Simulation summary

compound, symmetry, system, theory, remark, result
Au (gold), Fm3̄m, "sodium diffusion via vacancies, replacing gold, with a gold-site vacancy as its partner", PBEsol on r2SCAN geometries, not checked against measurements, activation energy for migration in three dimensions 0.62 eV; energy of the highest solute–vacancy exchange transition state above the lowest-energy solute–vacancy pair 0.30 eV; impurity–vacancy binding energy (positive if attractive) 0.01 eV
normal spinel magnesium aluminium oxide, -, "substitutional bismuth on the magnesium site (BiMg), Δμi = 0 for all elements, relative to the elemental phases", HSE06, not checked against measurements, defect formation energy of the -1 charge state for EF at the valence band edge 15.34 eV
m-hafnium dioxide, -, "substitutional tantalum on the hafnium site adjacent to substitutional indium on the hafnium site (TaHf–InHf), charge -1, spin 1/2, about C1 symmetry, nucleus: In with 7 O at 2.11 to 2.41 Å, part of the defect, 3.27 Å from the atom with the most spin", DD-PBE0 on HSE06 geometries, the isotropic part lacks core polarization, A_iso(¹¹⁵In) 200 MHz; anisotropic ¹¹⁵In hyperfine interaction constant b (A∥ = a + 2b) 1.08 MHz
reactant adduct in the vapor-phase ligand-exchange step CrO₂Cl₂ + AlI₃ → CrO₂ClI + AlClI₂, -, singlet state, ωB97X-D3(BJ), -, aluminum–chlorine distance for the bond that the reaction forms 4.64 Å; Mayer bond order of the new Al–Cl bond made by the reaction 0.00
"EtOH adsorbed on hydroxylated monoclinic ZrO2(001), with 7.5 bridging OH per nm²", -, "adsorbed as the whole molecule, 0.93 per square nanometre", RPBE-D3//r2SCAN+rVV10, not checked against measurements, E_ads (negative for stable adsorption) -0.90 eV
the reactant complex of the gas-phase ligand exchange Pt(acac)2 + BCl3 → Pt(acac)Cl + BCl2OC(CH3)(CHC(CH3)(O)), -, singlet; acac: acetylacetonate, PBE0-D3(BJ)//ωB97X-D3(BJ), not checked against measurements, relative enthalpy ΔH at 298 K (isolated reactants taken as zero) -12.8 kJ/mol
bare Ta(110), -, "reaction BH3 → BH2* + H* (dissociative adsorption), 1.23 nm² cell", r2SCAN+rVV10, -, "R(B-H) in the transition-state geometry, bond broken 1.73 Å; lower bound on the magnitude of the imaginary frequency at the transition state 654 cm-1"
"ZnO:V (P63mc, [V] = 1.2×10²¹ cm⁻³, 2.78% of Zn sites)", -, "periodically doped with neutral impurities, r2SCAN cell parameters from before doping, excluding SOC", TASK on r2SCAN geometries, not checked against measurements, "doped-to-undoped band velocity ratio at the Fermi surface, corrected for supercell band folding 0.93; retained spectral weight (unfolded band, Fermi surface) 89 %; proportion of the band's wavefunction weight on V sites at E = EF 7.8 %; replaced-atom character of the undoped band at the Fermi surface 1.2 %"
reaction Al(CH3CH(CH2)CH3)3* → Al(CH3CH(CH2)CH3)2* + CH3CH(CH2)CH3* on Al/Sc-terminated Al3Sc(111) precovered with 2.5 (Cp) per nm², -, slab area 2.03 × 10⁻¹⁴ cm² per cell, harmonic transition-state theory on optB88-vdW//rev-vdW-DF2, "the same calculation in rev-vdW-DF2 missed its lab check on clean surfaces' barriers; the surface itself rearranges; may be too fast, as any rise to the separated fragments isn't counted", "200 °C forward rate constant, log10(k/s⁻¹) 0.3; 300 °C forward rate constant, log10(k/s⁻¹) 2.2; 400 °C forward rate constant, log10(k/s⁻¹) 3.5"
aqueous cleavage of the Si-O bond of Si(OH)2-O in the ring Si(OH)2O(SiH2O)4 (a cluster model of SiO2) by HF2⁻ with NH4⁺, -, "3 extra explicit H2O, [preassociated etchant] = 1 M, associative mechanism", LC-ωPBE-D3(BJ)/SMD//B3LYP-D4, this method missed its lab check; the change with temperature is unreliable, decadic logarithm of the Eyring–Polanyi rate per bond in s⁻¹ at 80 °C with the pre-formed etchant complex at 1 mol dm⁻³ 4.2
polar orthorhombic HfO₂ (space group Pca2_1) with 3.12% of the cations replaced by Sr and 3.12% by Mo, -, "fully relaxed Hf₃₀SrMoO₆₄ supercell, one special quasi-random structure", r2SCAN+rVV10, -, effective CN of Sr 6.8; mean interatomic distance from Sr to its bonded neighbors 2.376 Å; effective CN of Hf 6.7; mean interatomic distance from Hf to its bonded neighbors 2.129 Å; effective CN of Mo 6.0; mean interatomic distance from Mo to its bonded neighbors 1.963 Å
AlN (aluminium nitride), -, "substitutional nickel on the aluminum site (NiAl), charge -2, spin 1/2, about Cs symmetry, nucleus: Ni with 4 N at 2.06 to 2.18 Å, part of the defect and with the most spin", r2SCAN on HSE06 geometries, "transition-metal guests' couplings missed their lab check; the orbital term is left out, and may be large", b(⁶¹Ni) (A∥ = a_iso + 2b) -78.6 MHz